DFT results

the second transition state in the aqueous oxidation of the Si-Si bond of SiH2(NH2)-SiH3 (a cluster model of silicon-rich nitride) by peracetic acid, 3 further explicit waters, etchant at 1 mol/L, multistep oxidation; at this point: 2 Si-O bonds form, Si-Si breaks and O-O breaks / B3LYP-D4/C-PCM / Si-Si distance (bond to the leaving group) 2.466 Å / magnitude of the imaginary frequency 503 cm-1 / Si-O distance (forming bond) 2.901 Å / angle between the forming bond and the bond to the leaving group 98 degrees